First-principles data

According to GGA-PBEsol, Co4Pt3Ni [Immm] (remark: without LO-TO splitting) has a top zone-centre optical mode of 245 cm^-1.

According to HSE, RuAgCsBr6 [P312] has a magnetization M of 0.22 μ_B/atom.